First-principles data

selenium–lead neutral-atom pair in isolation, lowest electronic state found by scalar-relativistic r²SCAN => ε_HOMO(R = 0.35 Å) -4.54 eV, ε_HOMO(R = 0.4 Å) -3.99 eV, ε_HOMO(R = 0.45 Å) -3.46 eV, ε_HOMO(R = 0.5 Å) -2.96 eV, ε_HOMO(R = 0.6 Å) -2.76 eV, ε_HOMO(R = 0.7 Å) -2.23 eV
an isolated pair of neutral Mo and Au atoms, lowest electronic state found by scalar-relativistic r²SCAN => ε_HOMO(R = 0.8 Å) -4.34 eV, ε_HOMO(R = 0.9 Å) -4.36 eV, ε_HOMO(R = 1 Å) -4.48 eV, ε_HOMO(R = 1.1 Å) -3.70 eV, ε_HOMO(R = 1.2 Å) -3.94 eV, ε_HOMO(R = 1.3 Å) -4.13 eV
lithium–palladium neutral-atom pair in isolation, lowest electronic state found by scalar-relativistic r²SCAN => ε_HOMO(R = 0.35 Å) -3.46 eV, ε_HOMO(R = 0.4 Å) -3.49 eV, ε_HOMO(R = 0.45 Å) -3.52 eV, ε_HOMO(R = 0.5 Å) -3.55 eV, ε_HOMO(R = 0.6 Å) -3.62 eV, ε_HOMO(R = 0.7 Å) -3.67 eV
beryllium–lutetium neutral-atom pair in isolation, lowest electronic state found by scalar-relativistic r²SCAN => ε_HOMO(R = 0.15 Å) -4.50 eV, ε_HOMO(R = 0.2 Å) -4.09 eV, ε_HOMO(R = 0.25 Å) -3.80 eV, ε_HOMO(R = 0.3 Å) -3.52 eV, ε_HOMO(R = 0.35 Å) -4.77 eV, ε_HOMO(R = 0.4 Å) -4.81 eV
an isolated pair of neutral Ar and Zr atoms, lowest electronic state found by scalar-relativistic r²SCAN => ε_HOMO(R = 0.6 Å) -3.57 eV, ε_HOMO(R = 0.7 Å) -3.62 eV, ε_HOMO(R = 0.8 Å) -3.78 eV, ε_HOMO(R = 0.9 Å) -3.87 eV, ε_HOMO(R = 1 Å) -3.70 eV, ε_HOMO(R = 1.1 Å) -3.89 eV
manganese–zinc neutral-atom pair in isolation, lowest electronic state found by scalar-relativistic r²SCAN => ε_HOMO(R = 2 Å) -3.44 eV, ε_HOMO(R = 2.2 Å) -3.16 eV, ε_HOMO(R = 2.4 Å) -3.82 eV, ε_HOMO(R = 2.6 Å) -3.96 eV, ε_HOMO(R = 2.8 Å) -4.08 eV
rhodium–indium neutral-atom pair in isolation, lowest electronic state found by scalar-relativistic r²SCAN => ε_HOMO(R = 1.4 Å) -4.00 eV, ε_HOMO(R = 1.5 Å) -3.93 eV, ε_HOMO(R = 1.6 Å) -3.98 eV, ε_HOMO(R = 1.8 Å) -3.82 eV, ε_HOMO(R = 2 Å) -3.99 eV, ε_HOMO(R = 2.2 Å) -4.24 eV
an isolated pair of neutral Ne and Si atoms, lowest electronic state found by scalar-relativistic r²SCAN => ε_HOMO(R = 2.4 Å) -4.75 eV, ε_HOMO(R = 2.6 Å) -4.80 eV, ε_HOMO(R = 2.8 Å) -4.84 eV
iridium–mercury neutral-atom pair in isolation, lowest electronic state found by scalar-relativistic r²SCAN => ε_HOMO(R = 1.6 Å) -4.85 eV, ε_HOMO(R = 1.8 Å) -4.68 eV, ε_HOMO(R = 2 Å) -4.55 eV, ε_HOMO(R = 2.2 Å) -4.90 eV, ε_HOMO(R = 2.4 Å) -5.09 eV, ε_HOMO(R = 2.6 Å) -4.94 eV
boron–tin neutral-atom pair in isolation, lowest electronic state found by scalar-relativistic r²SCAN => ε_HOMO(R = 0.9 Å) -6.55 eV, ε_HOMO(R = 1 Å) -6.60 eV, ε_HOMO(R = 1.1 Å) -6.53 eV, ε_HOMO(R = 1.2 Å) -6.36 eV, ε_HOMO(R = 1.3 Å) -6.13 eV, ε_HOMO(R = 1.4 Å) -5.89 eV
an isolated pair of neutral Si and Pd atoms, lowest electronic state found by scalar-relativistic r²SCAN => ε_HOMO(R = 0.2 Å) -7.02 eV, ε_HOMO(R = 0.25 Å) -7.16 eV, ε_HOMO(R = 0.3 Å) -7.20 eV, ε_HOMO(R = 0.35 Å) -5.58 eV, ε_HOMO(R = 0.4 Å) -5.37 eV, ε_HOMO(R = 0.45 Å) -5.10 eV
an isolated pair of neutral Na and La atoms, lowest electronic state found by scalar-relativistic r²SCAN => ε_HOMO(R = 1.8 Å) -3.28 eV, ε_HOMO(R = 2 Å) -3.23 eV, ε_HOMO(R = 2.2 Å) -3.19 eV, ε_HOMO(R = 2.4 Å) -3.13 eV, ε_HOMO(R = 2.6 Å) -3.08 eV, ε_HOMO(R = 2.8 Å) -3.04 eV